DFT results

monoclinic HfO2 [P21/c], silicon-niobium pair (SiHf–NbHf), lowest-energy configuration for each charge state by HSE06 hybrid DFT (remark: not checked against measurements) → E_f(strained) − E_f(unstrained) for q = +1 at EF = E_VBM, hydrostatic ΔV/V0 = -1.5% -107 meV, E_f(strained) − E_f(unstrained) for q = +1 at EF = E_VBM, hydrostatic ΔV/V0 = +1.5% 86 meV, formation enthalpy change of the defect in charge state +1 with -2% equibiaxial strain in the (001) plane, Fermi energy at the valence-band edge -480 meV, formation enthalpy change of the defect in charge state +1 with +2% equibiaxial strain in the (001) plane, Fermi energy at the valence-band edge 171 meV, change in defect formation energy at -1% strain under uniaxial stress along [100], charge state +1, Fermi level at the VBM -35 meV, change in defect formation energy at +1% strain under uniaxial stress along [100], charge state +1, Fermi level at the VBM 27 meV
monoclinic O2Zr [P21/c], chlorine-aluminum pair (ClO–AlZr), lowest-energy configuration for each charge state by HSE06 hybrid DFT (remark: the supercell may bias an open shell's anisotropy; unreliable, as a carrier is only weakly bound; not checked against measurements) → E_f(strained) − E_f(unstrained) for q = -1 at EF = E_VBM, hydrostatic ΔV/V0 = -1.5% 122 meV, E_f(strained) − E_f(unstrained) for q = -1 at EF = E_VBM, hydrostatic ΔV/V0 = +1.5% -117 meV, formation enthalpy change of the defect in charge state -1 with -2% equibiaxial strain in the (001) plane, Fermi energy at the valence-band edge 3 meV, formation enthalpy change of the defect in charge state -1 with +2% equibiaxial strain in the (001) plane, Fermi energy at the valence-band edge -86 meV, change in defect formation energy at -1% strain under uniaxial stress along [100], charge state -1, Fermi level at the VBM 62 meV, change in defect formation energy at +1% strain under uniaxial stress along [100], charge state -1, Fermi level at the VBM -58 meV